At the HSE level, Hf4Ti4Al15Ga (No. 1) (middle pair) shows a DOS within ~0.4 eV of E_F of 0.248 states/eV per atom.
According to GGA-PBEsol, neutral cobalt on the phosphorus site (Co_{P}) in CoPTe (No. 31) (24-atom cell) has a DOS within ~0.4 eV of E_F of 0.430 states/eV per atom.
According to GGA-PBEsol, the neutral ruthenium vacancy (V_{Ru}) in Zr5Ru (No. 123) (24-atom cell) (remark: doubtful: the average over energy may be far from the value at the Fermi level itself, and can even change the other way) has a DOS within ~0.4 eV of E_F of 1.154 states/eV per atom.
According to HISS, a (001)-oriented film of Au2Cu (about 11 Å thick) (remark: doubtful) has a DOS within ~0.2 eV of E_F of 0.245 states/eV per atom.